First-principles data

ScVO3 (space group Pnma) by r2SCAN+U → lattice vibrational free energy at 50 K 70 meV atom⁻¹, lattice vibrational free energy at 100 K 69 meV atom⁻¹, lattice vibrational free energy at 200 K 62 meV atom⁻¹, lattice vibrational free energy at 298 K 49 meV atom⁻¹, lattice vibrational free energy at 600 K -28 meV atom⁻¹, lattice vibrational free energy at 1000 K -185 meV atom⁻¹
BaSrLaWO6 (space group P-1) by r2SCAN+U → lattice vibrational free energy at 50 K 49 meV atom⁻¹, lattice vibrational free energy at 100 K 46 meV atom⁻¹, lattice vibrational free energy at 200 K 32 meV atom⁻¹, lattice vibrational free energy at 298 K 8 meV atom⁻¹, lattice vibrational free energy at 600 K -103 meV atom⁻¹, lattice vibrational free energy at 1000 K -309 meV atom⁻¹
MgIn2VO6 (space group P1) by r2SCAN+U → lattice vibrational free energy at 50 K 67 meV atom⁻¹, lattice vibrational free energy at 100 K 65 meV atom⁻¹, lattice vibrational free energy at 200 K 58 meV atom⁻¹, lattice vibrational free energy at 298 K 42 meV atom⁻¹, lattice vibrational free energy at 600 K -40 meV atom⁻¹, lattice vibrational free energy at 1000 K -205 meV atom⁻¹
stronadelphite (Sr5(PO4)3F) by r2SCAN → lattice vibrational free energy at 50 K 76 meV atom⁻¹, lattice vibrational free energy at 100 K 74 meV atom⁻¹, lattice vibrational free energy at 200 K 63 meV atom⁻¹, lattice vibrational free energy at 298 K 45 meV atom⁻¹, lattice vibrational free energy at 600 K -46 meV atom⁻¹, lattice vibrational free energy at 1000 K -219 meV atom⁻¹
ordered TiGe0.75Si0.25 (space group P2_1/m) by r2SCAN → lattice vibrational free energy at 50 K 43 meV atom⁻¹, lattice vibrational free energy at 100 K 41 meV atom⁻¹, lattice vibrational free energy at 200 K 29 meV atom⁻¹, lattice vibrational free energy at 298 K 7 meV atom⁻¹, lattice vibrational free energy at 600 K -101 meV atom⁻¹, lattice vibrational free energy at 1000 K -302 meV atom⁻¹
scheelite CaCrO4 by r2SCAN → lattice vibrational free energy at 50 K 74 meV atom⁻¹, lattice vibrational free energy at 100 K 73 meV atom⁻¹, lattice vibrational free energy at 200 K 64 meV atom⁻¹, lattice vibrational free energy at 298 K 47 meV atom⁻¹, lattice vibrational free energy at 600 K -37 meV atom⁻¹, lattice vibrational free energy at 1000 K -204 meV atom⁻¹
ZnPtSbO6 (space group P-31c) by r2SCAN → lattice vibrational free energy at 50 K 69 meV atom⁻¹, lattice vibrational free energy at 100 K 67 meV atom⁻¹, lattice vibrational free energy at 200 K 58 meV atom⁻¹, lattice vibrational free energy at 298 K 42 meV atom⁻¹, lattice vibrational free energy at 600 K -42 meV atom⁻¹, lattice vibrational free energy at 1000 K -209 meV atom⁻¹
gamma2-Mn5Al8 (space group R3m) by r2SCAN → lattice vibrational free energy at 50 K 44 meV atom⁻¹, lattice vibrational free energy at 100 K 42 meV atom⁻¹, lattice vibrational free energy at 200 K 30 meV atom⁻¹, lattice vibrational free energy at 298 K 9 meV atom⁻¹, lattice vibrational free energy at 600 K -98 meV atom⁻¹, lattice vibrational free energy at 1000 K -298 meV atom⁻¹
3R-TaSe2 (space group R3m) by r2SCAN+rVV10 → lattice vibrational free energy at 50 K 30 meV atom⁻¹, lattice vibrational free energy at 100 K 26 meV atom⁻¹, lattice vibrational free energy at 200 K 6 meV atom⁻¹, lattice vibrational free energy at 298 K -24 meV atom⁻¹, lattice vibrational free energy at 1000 K -401 meV atom⁻¹
AgAsSeO6 (space group P312) by r2SCAN → lattice vibrational free energy at 50 K 75 meV atom⁻¹, lattice vibrational free energy at 100 K 73 meV atom⁻¹, lattice vibrational free energy at 200 K 64 meV atom⁻¹, lattice vibrational free energy at 298 K 49 meV atom⁻¹, lattice vibrational free energy at 600 K -33 meV atom⁻¹, lattice vibrational free energy at 1000 K -195 meV atom⁻¹
Sc2Te3 (space group P2_1/m) by r2SCAN+rVV10 → lattice vibrational free energy at 50 K 24 meV atom⁻¹, lattice vibrational free energy at 100 K 19 meV atom⁻¹, lattice vibrational free energy at 200 K -5 meV atom⁻¹, lattice vibrational free energy at 298 K -40 meV atom⁻¹, lattice vibrational free energy at 600 K -192 meV atom⁻¹, lattice vibrational free energy at 1000 K -453 meV atom⁻¹
RuSi4P4 (space group P1) by r2SCAN → lattice vibrational free energy at 50 K 61 meV atom⁻¹, lattice vibrational free energy at 100 K 60 meV atom⁻¹, lattice vibrational free energy at 200 K 53 meV atom⁻¹, lattice vibrational free energy at 298 K 38 meV atom⁻¹, lattice vibrational free energy at 600 K -46 meV atom⁻¹, lattice vibrational free energy at 1000 K -214 meV atom⁻¹